Calculated properties

Within r²SCAN + SOC + Boltzmann transport, β-molybdenum monoboride (remark: the same calculation in r2SCAN missed its lab check) is found to have a phonon-limited electrical resistivity along a at 673 K of 42.5 μΩ-cm, a phonon-limited electrical resistivity along b at 673 K of 32.9 μΩ-cm, a ρ_ph along the c axis at 673 K of 27.5 μΩ-cm and a direction-averaged phonon-limited resistivity at 673 K of 33.2 μΩ-cm.
Within rev-vdW-DF2//r²SCAN+rVV10, diethylzinc adsorbed on a full inhibitor layer of aniline (bound by aniline → C6H6N* + ½ H2; 2.6 per nm²), less one molecule per cell, on Mo(110) (clean surface) (cell footprint 1.54 nm²) (remark: not checked against measurements) is found to have a molecular ΔE_ads (negative for binding) of -1.55 eV.
a rearranged form of amorphous Si3N4 with F and NH, after replacing 2.6 N per nm² by 3 F each (simulation cell with a 1.16 nm² cross-section parallel to the surface) was studied in rev-vdW-DF2//r²SCAN+rVV10 (remark: a rebuilt layer, which a real surface needn't reach; one patch of a glass that a learned potential made), where its modification-induced vacuum level shift, measured against the potential deep inside the slab equals 0.40 eV.
Within rev-vdW-DF2, CO(ad) → C(ad) + O(ad) on Ru(10-15) (CO precoverage: 8.9 nm⁻²) (1.35 nm² of surface per periodic cell) (remark: the layer rearranges into a higher form than its reference, and a lower one may exist; the search may have missed a lower arrangement of the layer) is found to have a r(C···O) of the scissile bond in the transition structure of 2.00 angstrom, a magnitude of the TS imaginary frequency with the slab atoms held fixed of 313 cm-1, a transition-state net Bader charge of the adsorbate of -1.14 e and a zero-point energy contribution to the forward activation barrier of -0.04 eV.
Within ωB97M-V/C-PCM//B3LYP-D4, Si-O bond breaking by HF2⁻(aq) in SiO2 modeled as a Si(OH)3-OSiH3 cluster (extra explicit waters: 2, etchant: 1 M, mechanism: associative) (remark: this method missed its lab check) is found to have a Δ‡G at 25 °C (greatest increase from the reactants or any preceding local minimum) of 40.7 kJ mol⁻¹ and a per-bond log10 TST rate (rate in s⁻¹) for 1 M etchant at T = 25 °C of 5.7.
La at the Hf position in baddeleyite-type hafnium dioxide (charge +1, spin 1, about C1 symmetry, nucleus: O with 1 O at 2.10 Å and 4 Hf at 2.20 to 2.45 Å, 2.1 Å from the atom with the most spin) was studied in PBEsol on HSE06 geometries (remark: a lower, rearranged state exists), where its isotropic hyperfine interaction with the oxygen-17 nucleus equals -26.1 MHz, its electron–nuclear dipolar coupling constant T for ¹⁷O (A∥ = A_iso + 2T) equals -30.0 MHz, its electric quadrupole interaction constant eQV_zz/h of O-17 equals -5.54 MHz and its atomic spin population (Voronoi partitioning) equals 0.383 electrons.
the aqueous conversion of [Si(C2H4NO2)2(OH)4]²⁻ (octahedral, singlet, ligand bound by 2 amine N) to [SiO(C2H4NO2)2(OH)2]²⁻ (trigonal bipyramidal, singlet, ligand bound by 2 amine N) (balanced by liquid water; ligand, in any protonation state: glycinate) was studied in LC-ωPBE-D3(BJ)/SMD//B3LYP-D4 with no outer waters (remark: not checked against measurements), where its Gibbs energy change under standard-state conditions at 25 °C equals 6.5 kJ mol⁻¹.
Within scalar-relativistic LDA, a two-atom system of uncharged Ru and Rh in free space (collision: head-on, energy: CM frame, electronic state: lowest found) (remark: not checked against measurements) is found to have a minimum internuclear distance at a collision energy of 1 eV of 1.635 angstrom, a minimum internuclear distance at a collision energy of 3 eV of 1.588 angstrom, a minimum internuclear distance at a collision energy of 10 eV of 1.481 angstrom, a minimum internuclear distance at a collision energy of 30 eV of 1.327 angstrom, a minimum internuclear distance at a collision energy of 100 eV of 1.116 angstrom and a minimum internuclear distance at a collision energy of 300 eV of 0.908 angstrom.
Within LAK with a full core hole on r²SCAN geometries, an O atom (neighbours Ga at 1.84 Å (which has 4 O), Ga at 1.84 Å (4 O), Zn at 1.93 Å (4 O)) in a-InGaZnO4 (low density, 5.53 g/cc) (defect-free, melt-quenched sample 3, broadened by 1 eV, energy scale aligned to the experimental peak of ZnO) (remark: not checked against measurements; a learned potential made the glass) is found to have an O K-edge XAS peak cross-section (1st of 4 peaks) of 1.08 Mb, an O K-edge XAS peak cross-section (peak 2 of 4) of 0.76 Mb, an O K-edge XAS peak height (absolute cross section, 3rd of 4 peaks) of 0.52 Mb and an O K-edge absorption cross section at the 4th of 4 peaks of 0.43 Mb.
Within DFT-PBEsol, the Cu_6 cluster on α-cristobalite SiO2(101) (4.9 Si-H/nm²) (putative global minimum, unreacted with the surface) (remark: the same calculation in r2SCAN+rVV10 missed its lab check; rests on an intact structure that is metastable against reacting with the surface; the program warned about an electronic state; a cluster changed between flat and heaped in this method; the flat form isn't level) is found to have a ΔE for detaching one adatom to infinite separation on the surface of 3.32 eV.
Within DFT-PBEsol, the 180° domain wall on (11-20) in wurtzite AgI (the armchair inversion boundary, at -3% biaxial strain across the polar axis) (remark: not checked against measurements) is found to have a polarization jump across the domain wall of 50.4 μC/cm2.
An O atom (neighbours Zn at 1.88 Å (which has 3 O), Zn at 1.94 Å (4 O), In at 2.03 Å (6 O); 3.02 Å from the defect) at an O vacancy (charge 0; the missing O was bonded to 1 In and 3 Zn; nearest metals Zn at 1.5 Å, Zn at 1.6 Å, In at 2.0 Å, Zn at 3.1 Å and Ga at 3.6 Å) in amorphous In-Ga-Zn oxide (In:Ga:Zn = 2:1:2) was studied in HSE06 on r²SCAN geometries (remark: such values missed their lab check; a learned potential made the glass), where its ¹⁷O quadrupole coupling constant (C_Q) equals 4.71 MHz and its η (EFG) equals 0.74.